Simulation summary

When an ordered monolayer of the alkyne C12H5F17 (R-C≡CH → RCC* + ½ H2, R = 1H,1H,2H,2H-perfluorodecyl) on clean Pt(111) single-crystal surface (areal density 2.5 nm⁻², 1-molecule supercell) is calculated with optB88-vdW on rev-vdW-DF2 geometries (remark: this kind of calculation missed its lab check; such changes were mostly too negative; noisy by about 0.05 eV), the work function shift ΔΦ on coating is -0.63 eV.
When an ordered monolayer of the sulfonic acid C12H26O3S (R-SO3H → RSO3* + ½ H2, R = dodecyl) on uncoated NiAl(110) substrate (areal density 4.33 nm⁻², 1-molecule supercell) is calculated with optB88-vdW on rev-vdW-DF2 geometries (remark: this kind of calculation missed its lab check; such changes were mostly too negative; noisy by about 0.05 eV), the work function shift ΔΦ on coating is -1.39 eV.
We ran rev-vdW-DF2 on an ordered monolayer of the amine C12H27N (R-NH2 → RNH2*, R = dodecyl) on bare tetragonal SrTiO3(001), TiO2-ended (areal density 4.95 nm⁻², 3-molecule supercell) (remark: this kind of calculation missed its lab check; such changes were mostly too negative) and found that its Φ_coated − Φ_uncoated (step in E_vac at zero band bending) is -2.89 eV.
When an ordered monolayer of the thiol C7H8S (R-SH → RS* + H*, R = benzyl, H* on a surface anion) on adsorbate-free monoclinic ZrO2(-111) surface (areal density 2.25 nm⁻², 1-molecule supercell) is calculated with optB88-vdW on rev-vdW-DF2 geometries (remark: this kind of calculation missed its lab check; such changes were mostly too negative), the Φ_coated − Φ_uncoated (step in E_vac at zero band bending) is -0.47 eV.
We ran rev-vdW-DF2 on an ordered monolayer of the phosphonic acid C12H11O3P (R-PO(OH)2 → RPO3H* + ½ H2, R = biphenyl-4-yl) on clean Ta(110) single-crystal surface (areal density 3.72 nm⁻², 2-molecule supercell) (remark: this kind of calculation missed its lab check; such changes were mostly too negative) and found that its work function shift ΔΦ on coating is -2.35 eV.
When an ordered monolayer of the phosphonic acid C12H11O3P (R-PO(OH)2 → RPO3H* + H*, R = biphenyl-4-yl, H* on a surface anion) on bare wurtzite ZnO(10-10) (2.39 molecules per nm², 2 per cell) is calculated with BEEF-vdW on rev-vdW-DF2 geometries (remark: this kind of calculation missed its lab check; such changes were mostly too negative; protons moved, so the layer isn't quite the equation's product), the Φ_coated − Φ_uncoated (step in E_vac at zero band bending) is 0.02 eV.
When an ordered monolayer of the sulfonic acid C4H10O3S (R-SO3H → RSO3* + H*, R = butyl, H* on a surface anion) on adsorbate-free rutile-type TiO2(110) (areal density 3.49 nm⁻², 2-molecule supercell) is calculated with BEEF-vdW on rev-vdW-DF2 geometries (remark: this kind of calculation missed its lab check; sensitive to the slab's thickness; such changes were mostly too negative), the Φ_coated − Φ_uncoated (step in E_vac at zero band bending) is -0.50 eV.
We ran optB88-vdW on rev-vdW-DF2 geometries on an ordered monolayer of the sulfonic acid C18H38O3S (R-SO3H → RSO3* + H*, R = octadecyl, H* on a surface anion) on adsorbate-free rutile-type SnO2(110) (areal density 4.66 nm⁻², 2-molecule supercell) (remark: this kind of calculation missed its lab check; sensitive to the slab's thickness; such changes were mostly too negative; not every molecule is bonded to the surface) and found that its Φ_coated − Φ_uncoated (step in E_vac at zero band bending) is -1.25 eV.